DFT results

GFN1-xTB (tight binding) run on ordered Sn0.125Si0.875 in P3m1 finished: volume = 23.0 Å³ per atom
PET-OMat-S (machine-learned potential) run on VAl3O6 in R3, -3% biaxial strain in the (0001) plane finished: volume = 8.9 Å³ per atom